First-principles data

When the reaction Rh(EtCp)(cod)* → Rh(cyclo[CH2CH2CHCHCH2CHCHCH])(EtCp)* + H* on Rh(211) (cod: 1,5-cyclooctadiene) is calculated with optB88-vdW//rev-vdW-DF2 (remark: the same calculation in rev-vdW-DF2 missed its lab check; an adsorbate's ring lies on the surface, and has nearly left its metal), the ETS − EIS, with the adsorbed reactant as initial state is 0.55 eV. When Al(CH3)3* → Al(CH3)2* + CH3* on PF3-precovered (3.2 nm⁻²) Al/Ni-terminated NiAl(110) (in-plane cell area 0.94 nm²) is calculated with optB88-vdW//rev-vdW-DF2 (remark: the same calculation in rev-vdW-DF2 missed its lab check on clean surfaces' barriers; it may split as it lands), the ETS − EIS, with the adsorbed reactant as initial state is 0.15 eV. When the Ir(acac)3* → Ir(acac)2* + acac* step on iridium (111) bearing 3.1 adsorbed C2H5 per nm² (1.61 nm² cell, acac: acetylacetonate) is calculated with r²SCAN+rVV10//rev-vdW-DF2 (remark: the same calculation in rev-vdW-DF2 missed its lab check on clean surfaces' barriers; DFT didn't follow the whole path), the ETS − EIS, with the adsorbed reactant as initial state is 1.50 eV. We ran RPBE//rev-vdW-DF2 on CH3CH2I* → CH3CHI* + H* on Ru(0001) already carrying 9.8 × 10¹⁴ O adatoms/cm² (in-plane cell area 1.02 nm²) (remark: the layer rearranges into a higher form than its reference, and a lower one may exist) and found that its ETS − EIS, with the adsorbed reactant as initial state is 1.79 eV and its reverse reaction barrier with respect to separately adsorbed products is 0.72 eV. We ran rev-vdW-DF2 on the surface reaction Mo(C6H6)(CO)3(ads) → Mo(CO)3(ads) + C6H6(ads) on NH-covered Mo(110) (9.1 NH per nm²) (in-plane cell area 1.75 nm²) (remark: this method missed its lab check on clean surfaces' barriers; the layer rearranges into a lower form than its reference; counts from the reactant's rearranged layer; the top may be too high, as its layer is in a higher form than the reactant's; only an estimate, as no saddle converged) and found that its ETS − EIS, with the adsorbed reactant as initial state is 2.14 eV. When the reaction Hf(CH3O)(MeCp)2(NH)* → Hf(MeCp)2(NH)* + CH3O* on Hf/N-terminated HfN(100) is calculated with rev-vdW-DF2 (remark: this method missed its lab check; the barrier may be too low, as DFT didn't follow the whole path), the ETS − EIS, with the adsorbed reactant as initial state is 1.30 eV. We ran rev-vdW-DF2 on Al(N(CH3)2)(acac)* decomposition to Al(N(CH3)2)* + acac* over RuAl(110) (Al/Ru-terminated) (acac: acetylacetonate) (remark: this method missed its lab check; DFT didn't follow the whole path) and found that its ETS − EIS, with the adsorbed reactant as initial state is 1.03 eV.